Simulation summary

NaMgAlF6 [Imma] by r2SCAN => ε∞ 1.72, minimum optical vibrational frequency 58 cm^-1, highest zone-centre phonon wavenumber with the longitudinal-optical (LO) correction 726 cm^-1, polar coupling factor 1/ε(∞) − 1/ε(0) 0.394
Ba(SH)2 [P-1] by r2SCAN+rVV10 => formation enthalpy -1.11 eV per atom
ordered In0.5Ga0.5S [R3m] by rev-vdW-DF2 => volumetric mass density 4.29 g/cm3, energy relative to competing phases 37 meV/atom
K3HTe [Pm-3m] by r2SCAN => electron effective mass m* 0.49 mₑ
ZrBeC [P-6m2] by a learned potential, which relaxed it where DFT didn't => MLIP-relaxed volume 10.25 Å³ per atom, energy of formation from structural optimisation using only a machine-learning force field -0.707 eV per atom, E_hull (ML potential only, no DFT relaxation) 19 meV/atom
sodium aluminate [Fd-3m], gap: own, wavelength: 800, thickness: 500 by r2SCAN => birefringence (λ = 800 nm) 0.000
ScGe2As3S [P3m1] by r2SCAN+rVV10 => volume 23.2 Å³ per atom
NIO5 [Cm] by r2SCAN+rVV10 => volumetric mass density 3.04 g/cm3, energy relative to competing phases 96 meV/atom, atomization energy per atom 3.08 eV per atom
Nb4C3 [Pm-3m] by r2SCAN+rVV10 => calculated band-gap energy 0.00 eV
Nd14Ti15O39S12 [Cmm2] by r2SCAN (remark: without LO-TO splitting) => maximum zone-center phonon frequency (no LO-TO splitting) 1032 cm^-1
CaGe3Sb3Te [P4/mmm] by r2SCAN => volume 27.0 Å³ per atom
Cu2InCrS4 [Cm], element: Cr by PBEsol+U+V (U and V by linear response) => maximum local magnetic moment (PBEsol+U+V) 3.30 Bohr magnetons
Ba2Rh3Pd [R-3m] by PBEsol => volume 19.7 Å³ per atom
Li5Si2 [R-3m] by anisotropic Eliashberg theory in r2SCAN => anisotropic Eliashberg Tc (r2SCAN) 0.0 K
LiCu2 [P-62m] by r2SCAN => volume 11.8 Å³ per atom
RbAcO2 [P63/mmc] by HSE06 => formation enthalpy -2.55 eV per atom
NiRuBeSi [F-43m] by a learned potential, which relaxed it where DFT didn't => MLIP-relaxed volume 10.63 Å³ per atom, energy of formation from structural optimisation using only a machine-learning force field -0.541 eV per atom, E_hull (ML potential only, no DFT relaxation) 22 meV/atom
Na2CdPb [F-43m] by r2SCAN => formation enthalpy -0.23 eV per atom
L21 Ni2TaAl by r2SCAN => volume 13.1 Å³ per atom
Sr2SnI6 [R-3m] by HSE06 => calculated band-gap energy 2.49 eV
La2GeI2 [P-3m1] by r2SCAN+D4 => vdW-corrected r2SCAN phonon thermal conductivity κph in the direction of best heat conduction at room temperature 4.8 W/(m K), r2SCAN BTE 4ph share of heat-carrying phonon scattering at room temperature 10 %
RbP4O6Br [P6/mmm] by r2SCAN+rVV10 => net spin moment 0.00 μB/atom
TlLaCd3Se5 [R3m] by r2SCAN => high-frequency dielectric constant ε∞ (r2SCAN) 6.85
TlAgTe [Pnma] by r2SCAN (remark: without LO-TO splitting) => maximum zone-center phonon frequency (no LO-TO splitting) 127 cm^-1
Na3(BF4)F2 [I-4] by r2SCAN+rVV10 => volumetric mass density 2.69 g/cm3, energy relative to competing phases 69 meV/atom, atomization energy per atom 4.55 eV per atom
Ba2PtIrN2 [Pmmm] by PBEsol => electrical resistivity of a square nanowire 8 nm wide at room temperature (with SOC) 6.1 μΩ·cm
Li2CoGe [F-43m], NM calculation by r2SCAN => formation enthalpy -0.13 eV per atom
CsTmS2 [P63/mmc] by r2SCAN => volume 28.1 Å³ per atom
LuRu2Ge2 [I4/mmm] by r2SCAN => volumetric mass density 10.06 g/cm3, energy relative to competing phases -34 meV/atom, atomization energy per atom 5.57 eV per atom, density of states at the Fermi level 0.43 per eV per atom
YAsBr6 [R3] by HSE06+D3 => calculated band-gap energy 4.02 eV
Rb2PbSnBr6 [Fm-3m] by an optimally tuned hybrid (PBE-based) => SR exact-exchange weight from optimal tuning 48.4 %, quadratic spread of the Wannier function used to tune the functional 1.81 Å²
LaCu2Si2 [I4/mmm] by r2SCAN+rVV10 => formation enthalpy -0.63 eV per atom